amorphous Ga-Zn oxide (Ga:Zn = 1:5), Zn atom (bonded to 4 O; 3.47 Å from the defect) at an O vacancy holding one H (charge +1; as H on metal; the missing O was bonded to 1 Ga and 3 Zn; nearest metals Zn at 1.9 Å, Ga at 2.0 Å, Zn at 2.0 Å, Zn at 2.4 Å and Zn at 3.1 Å) by LAK on r2SCAN geometries (remark: such values missed their lab check; a learned potential made the glass; the sign means little, as η is near 1) → ⁶⁷Zn NMR quadrupolar coupling parameter C_Q -30.3 MHz